DFT results

* Al2O3(1-102) (α phase, hydroxylated, terminal OH: 4.1 nm⁻², bridging OH: 4.1 nm⁻²), surface Al atom (bonded to 5 O, and to Cl of the adsorbate; 1.7 Å below the adsorbate-free surface's top heavy atom; one of 2 alike) beside intact adsorbed HfCl4, adsorbed at a surface density of 0.82 × 10¹⁴ per cm²: r2SCAN ΔSCF on r2SCAN+rVV10 geometries (remark: its lab check passed, but had no case like this; its calibration, in a metal, may not carry over; a bond of the surface opens) core-level Al 2p3/2 binding energy (from the vacuum level of the adsorbate-free surface, calibrated to one measured line) 79.04 eV
* clean Al(111), surface Al atom (bonded to 9 Al, and to Si of the adsorbate; 0.1 Å above the adsorbate-free surface's top heavy atom; one of 2 alike) beside the adsorbed product of the step SiH3* → SiH2* + H* (earlier: SiH4 dissociates at its bond to H), adsorbed at a surface density of 0.91 × 10¹⁴ per cm²: RPBE ΔSCF on r2SCAN+rVV10 geometries (remark: its lab check passed, but had no case like this; the product may have lower forms) core-level Al 2p3/2 binding energy (from the Fermi level, calibrated to one measured line) 72.57 eV, core-level Al 2p3/2 binding-energy shift (relative to the substrate's own line) -0.07 eV
* hydroxylated (-111) face of monoclinic-phase ZrO2 bearing 4.5 bridging OH groups per square nanometer, Al atom (bonded to 3 C, and to O of the surface) of intact adsorbed AlEt3, adsorbed at a surface density of 0.75 × 10¹⁴ per cm²: HSE06 ΔSCF on r2SCAN+rVV10 geometries (remark: its lab check passed, but had no case like this; its calibration, in a metal, may not carry over; a bond of the surface opens) core-level Al 2p3/2 binding energy (from the vacuum level of the adsorbate-free surface, calibrated to one measured line) 76.59 eV
* Ru(0001) with 1 ML of H in fcc sites, Al atom (bonded to C and 2 Cl, and to Ru of the surface) of intact adsorbed AlMeCl2, adsorbed at a surface density of 0.99 × 10¹⁴ per cm²: PBEsol ΔSCF on r2SCAN+rVV10 geometries (remark: its lab check passed, but had no case like this; its calibration, in a metal, may not carry over) core-level Al 2p3/2 binding energy (from the Fermi level, calibrated to one measured line) 73.10 eV
* bare AlN(10-10) surface, surface Al atom (bonded to 3 N, and to F of the adsorbate; 0.1 Å above the adsorbate-free surface's top heavy atom; one of 2 alike) beside intact adsorbed BF3, adsorbed at a surface density of 1.08 × 10¹⁴ per cm²: HSE06 ΔSCF on r2SCAN+rVV10 geometries (remark: its lab check passed, but had no case like this; its calibration, in a metal, may not carry over; at best metastable, as a reacted form is lower; a bond of the surface opens) core-level Al 2p3/2 binding energy (from the vacuum level of the adsorbate-free surface, calibrated to one measured line) 78.16 eV
* clean diamond C(100)(2×1), symmetric-dimer reconstruction, Al atom (in CH2AlCl; bonded to C and Cl, and to C of the surface) of reacted AlMe2Cl (split into CH2AlCl (on C), CH3 (on C) and H (on C)), adsorbed at a surface density of 0.99 × 10¹⁴ per cm²: PBEsol ΔSCF on r2SCAN+rVV10 geometries (remark: its lab check passed, but had no case like this; its calibration, in a metal, may not carry over; other products may be lower) core-level Al 2p3/2 binding energy (from the vacuum level of the adsorbate-free surface, calibrated to one measured line) 79.65 eV